* bare TiN(100) versus methylated amorphous SiO2 (a model of SiOCH), with 2.8 Si-CH3 and 1.4 OH per nm², initial uptake of bis(ethylcyclopentadienyl)ruthenium after the inhibitor trimethoxy(phenyl)silane (100 Pa; a layer with a one-molecule gap in each cell wherever it stays), at 10 Pa precursor: transition-state theory on optB88-vdW//r2SCAN+rVV10 (no better than guessing on published processes) (remark: r2SCAN+rVV10 missed its lab check on sticking probabilities; first steps on ideal surfaces, not a film's selectivity; one patch of a glass that a learned potential made; the limits are for a further step that takes 1 s or no time; the slab may have a lower form; this approach missed its lab check on selectivity; uptake on SiOCH may be too high; uptake on TiN(100) is rough) lower bound of log10 of the TiN(100)-to-SiOCH uptake-rate ratio at 150 °C 12.6, lower bound of log10 of the TiN(100)-to-SiOCH uptake-rate ratio at 250 °C 8.8, lower bound of log10 of the TiN(100)-to-SiOCH uptake-rate ratio at 350 °C 6.6, upper end of the estimated range of log10 of the TiN(100)-to-SiOCH uptake rate ratio at 150 °C 18.1, upper end of the estimated range of log10 of the TiN(100)-to-SiOCH uptake rate ratio at 250 °C 11.1, upper end of the estimated range of log10 of the TiN(100)-to-SiOCH uptake rate ratio at 350 °C 8.6
* amorphous In-Ga-Zn oxide (In:Ga:Zn = 5:1:3), In atom (bonded to 5 O at 2.07 to 2.20 Å), defect-free, quenched sample 3: LAK on r2SCAN geometries (remark: such values missed their lab check, which had only other elements; a learned potential made the glass) QCC C_Q for In-115 -214 MHz
* pristine Ru(0001) against a methylated amorphous SiO2 model of SiOCH bearing 2.8 Si-CH3 and 1.4 OH groups per nm², initial uptake of bis(ethylcyclopentadienyl)ruthenium after the inhibitor butylphosphonic acid (100 Pa; a layer with a one-molecule gap in each cell wherever it stays, which leaves SiOCH with none), at 10 Pa precursor: transition-state theory on rev-vdW-DF2//r2SCAN+rVV10 (no better than guessing on published processes) (remark: this method missed its lab check on sticking probabilities; first steps on ideal surfaces, not a film's selectivity; one patch of a glass that a learned potential made; the limits are for a further step that takes 1 s or no time; the slab may have a lower form; this approach missed its lab check on selectivity; uptake on Ru(0001) is rough; uptake on SiOCH may be too high) lower bound on the uptake rate on Ru(0001) relative to that on SiOCH at 150 °C, as log10 -3.3, upper limit of log10(R_Ru(0001)/R_SiOCH) for uptake at 150 °C -0.3
* amorphous In-Ga-Zn oxide (In:Ga:Zn = 2:2:1), In atom (bonded to 6 O; 2.70 Å from the defect) at interstitial H (charge +1; as a hydroxyl; nearest metals In at 2.5 Å, In at 2.7 Å, In at 2.7 Å, In at 2.7 Å and Zn at 2.7 Å): HSE06 on r2SCAN geometries (remark: such values missed their lab check, which had only other elements; a learned potential made the glass; includes a lasting rearrangement of the glass) QCC C_Q for In-115 -162 MHz
* gas-phase ligand exchange between VOCl3 and Zn(C2H5)2 to form VO(C2H5)Cl2 and Zn(C2H5)Cl: ωB97X-D3(BJ) molar reaction entropy ΔrS at T = 298 K and p = 1 bar 8.8 J/(mol K), change in zero-point energy on reaction 0.3 kJ/mol
* a-Si3N4 surface bearing 4.3 NH2 groups and 4.3 NH groups per nm², trimethoxy(propyl)silane adsorbed, A = 1.16 nm² per cell: r2SCAN+rVV10 (remark: one patch of a glass that a learned potential made; the slab has a lower form) nearest-neighbour distance from the molecule's O to surface H 2.13 Å, q_Bader of the adsorbed molecule -0.01 e
* bare Cu(111), reaction [C2F3O2]* + HfCl4 → Cl* + [C2F3O2]HfCl3* at a full inhibitor layer of CF3COOH (bound by CF3COOH → C2O2F3* + ½ H2; 6.1 per nm²), less one molecule per cell,, 1.48 nm² cell: rev-vdW-DF2//r2SCAN+rVV10 (remark: not checked against measurements; the top may be a constrained point on the way into the layer) transition-state energy referenced to the reactants at infinite separation 0.11 eV
* amorphous InGaZnO4 of low density (4.75 g/cm³), O atom (of a hydroxyl; neighbours Zn at 2.05 Å (which has 5 O), In at 2.21 Å (5 O), In at 2.37 Å (6 O); H at 0.981 Å; 0.98 Å from the defect) at interstitial H (charge +1; as a hydroxyl; nearest metals In at 2.6 Å, In at 2.6 Å, Zn at 2.8 Å, In at 2.8 Å and Zn at 3.0 Å): HSE06 ΔSCF on r2SCAN geometries (remark: a learned potential made the glass; without the cell's charged background, about 0.2 eV higher per unit of positive charge) ΔBE(O 1s) relative to the O mean in the defect-free film 1.26 eV
* substrate-free brookite-type TiO2 film ((100) orientation, 6 cation layers), indexing cell 9.2 Å × 5.4 Å × 5.1 Å, H2O uptake of 4 per 28 Å² per side: r2SCAN+rVV10 (remark: the same calculation in HSE06 missed its lab check; some molecules are loosely bound and turn easily; sensitive to the arrangement of H; the k-mesh can miss a band edge) ionization energy from the bulk VBM averaged over both surfaces 6.62 eV
* Cl/Si(100)-(2×1) (two Cl per dimer, one on each atom), one impact of a neutral 35 eV Ar atom, incident along the normal, aimed at a point 0.1 Å from the highest Si atom, on a line that passes 0.75 Å from Cl 1.9 Å above the top and 0.10 Å from Si at the top, slab at 0 K: r2SCAN molecular dynamics (remark: not checked against measurements; one trajectory, not a mean) final translational energy E_f of scattered Ar 1.31 eV, percentage of initial kinetic energy retained by the reflected argon 3.8 %, polar exit angle θf of scattered Ar, measured from the normal 24 °, scattering angle of reflected Ar relative to the incident direction 156 °
* gas-phase ion-pair formation e⁻ + PhNMe2 → C8H10N⁺ (SMILES [CH2]N(C)c1ccccc1) + H⁻ + e⁻, parent molecule: N,N-dimethylaniline: ωB97M-V//ωB97X-D3(BJ) (remark: not checked against measurements) thermodynamic threshold energy at 0 K 8.63 eV
* third transition state in the aqueous cleavage of the Si-N bond of SiF3-N(SiH3)2 (a cluster model of silicon nitride) by water, 3 further explicit waters, in pure water, associative path; at this point: Si-N breaks: B3LYP-D4/C-PCM Si(central)–N(leaving) bond length 2.318 Å, magnitude of the imaginary vibrational frequency 191 cm⁻¹
* gas-phase reaction Al(CH3CH(CH3)O)(CH3)2 + HOSiH2OSiH2OH → Al(OSiH2OSiH2OH)(CH3CH(CH3)O)(CH3) + CH4, path: direct proton transfer from the second OH; second reactant: a molecular model of a pair of neighbouring silanols; surface modeled: silica: transition-state theory with Eckart tunneling on r2SCAN-D4//ωB97X-D3(BJ) (remark: not checked against measurements; overstated, as the saddle lies below the reactants) log10 k_HPL at 100 °C (k in cm³/molecule/s) -9.6, log10 k_HPL at 200 °C (k in cm³/molecule/s) -10.8, log10 k_HPL at 300 °C (k in cm³/molecule/s) -11.9, log10 k_HPL at 400 °C (k in cm³/molecule/s) -12.7
* gas-phase dissociation SbCl2(NHMe) → SbCl2 + NHMe: ωB97M-V//ωB97X-D3(BJ) (remark: not checked against measurements) bond dissociation energy D_0 2.61 eV
* polar o-phase (Pca21) Hf0.5Zr0.5O2 (111) film with 5 layers of metal ions and vacuum on both sides, P ∥ c, alternating Hf/Zr planes, ε_biaxial = -1.5%, clean: r2SCAN+rVV10 (remark: the same calculation in HSE06 missed its lab check; the k-mesh can miss a band edge) IE from the bulk valence band edge (P⁺ face) 6.31 eV, IE from the bulk valence band edge (P⁻ face) 8.47 eV
* alpha-quartz SiO2 (P3221), interstitial F next to interstitial F, charge -1, spin 1/2, about C1 symmetry, nucleus: O with 2 Si at 1.61 to 1.62 Å, 2.61 Å from the atom with the most spin: HSE06 (remark: this charge is never the stable one; HSE06, which gave the structure, may spread the hole too far) ¹⁷O principal hyperfine coupling constant (smallest in magnitude) -5.67 MHz, principal component of A(¹⁷O) with the second-largest magnitude -5.85 MHz, oxygen-17 hyperfine interaction tensor eigenvalue farthest from zero -19.0 MHz, core contribution to the ¹⁷O Fermi contact term 3.30 MHz
* diffusion of the interstitial C along the Σ5 (310)[001] symmetric tilt grain boundary in CsCl-type RhAl: RPBE (remark: not checked against measurements) E_seg relative to the same defect in bulk RhAl (negative = bound) -2.52 eV
* phosphosilicate glass with one P to eight Si (modelled as Si32P4O74), one NO molecule, at one cell's bottleneck, in a ring of 12 Si, 1 P and 13 O atoms, centred 2.22 Å from the nearest atom of the undisturbed glass, closest contact O to O 2.51 Å, at the transition state: r2SCAN+rVV10 (remark: the glass is a bond-switching model; the search can miss sites where the gas takes an electron or reacts) harmonic vibrational frequency of the guest's highest mode with the glass atoms frozen 1980 cm⁻¹, guest harm. vib. freq. (2nd highest, glass fixed) 280 cm⁻¹, 3rd highest harmonic frequency of the guest (host atoms fixed) 190 cm⁻¹, 4th highest harmonic frequency of the guest (host atoms fixed) 160 cm⁻¹, 5th highest harmonic frequency of the guest (host atoms fixed) 110 cm⁻¹
* the aqueous cleavage of the Si-Si bond of Si(OH)3-SiH3 (a cluster model of silicon) by OH⁻, 6 further explicit waters, etchant at 1 mol/L, associative path: PBE0-D3(BJ)/SMD//B3LYP-D4 (remark: this method missed its lab check) Gibbs free energy barrier at 25 °C (largest rise from the reactants or any preceding minimum) 60.4 kJ/mol, log10 of the Eyring rate constant per bond (s⁻¹) at 25 °C and 1 M etchant 2.2
* Sn-substituted perovskite SrTiO3 (5 Sn on Ti sites per 8 formula units), SG P1, 1 SQS cell, unstressed, pc axes a ≤ b ≤ c: LDA (remark: not checked against measurements; omits the quantum motion that keeps real SrTiO3 non-polar; includes local shifts around the defects) avg. Ti polar shift ∥ a 0.047 Å, b component of the average Ti polar displacement 0.045 Å, avg. Ti polar shift ∥ c 0.000 Å
* gas-phase reaction SbH2Cl → SbH2 + Cl: a collision-limit estimate on CCSD(T)//PBE0-D3(BJ) (remark: not checked against measurements) log₁₀ of the upper-bound high-pressure-limit rate coefficient in s⁻¹ at 200 °C -17.7, log₁₀ of the upper-bound high-pressure-limit rate coefficient in s⁻¹ at 300 °C -11.8, log₁₀ of the upper-bound high-pressure-limit rate coefficient in s⁻¹ at 400 °C -7.7
* Si0.5Ge0.5(100)-2×1 with one Cl saturating the dangling bond of each dimer atom, etch step (*Ge)2(*SiCl)GeCl + Cl2(g) → (*Ge)2GeCl2 + *SiCl2 (Cl2 breaking the Ge-Si dimer bond), scission of the 2.47 Å bond at the Ge center initially coordinated by one Cl (2.16 Å), two Ge (2.44, 2.45 Å) and one Si (2.47 Å), 1.22 nm² cell: HSE06-D3(BJ)//r2SCAN+rVV10 (remark: not checked against measurements; one random arrangement of the alloy) E_ads = E(surface + reactant) − E(surface) − E(reactant) -0.20 eV, energy of the product state with respect to the non-interacting reactants -1.62 eV, ΔEr for the best of the sites examined (separated reactants to product) -1.72 eV
* rutile TiO2 with 2 La for Ti and 1 O vacancy in 8 formula units, lowest arrangement found, (101) film clamped to the lattice of SnO2, space group P1: DD-PBE0 on r2SCAN+rVV10 geometries (remark: not checked against measurements; the rutile cell is probably only metastable; the rutile cell is partly reconstructed; for one orientation of the dopants) calculated energy band gap 4.6 eV
* amorphous multicomponent oxide with In, Ga and Zn cations in a mole ratio of 3:1:2, H atom (neighbours Ga at 1.59 Å (which has 3 O), In at 2.03 Å (4 O); nearest O at 2.55 and 2.80 Å) at an O vacancy holding one H (charge +1; as H on metal; the missing O was bonded to 1 In, 1 Ga and 2 Zn; nearest metals Ga at 1.7 Å, In at 2.2 Å, Zn at 2.9 Å, Zn at 3.0 Å and Zn at 3.0 Å): HSE06 on r2SCAN geometries (remark: such values missed their lab check, which had only other elements; a learned potential made the glass; includes a lasting rearrangement of the glass) NQCC C_Q for ²H 0.070 MHz, ηQ 0.41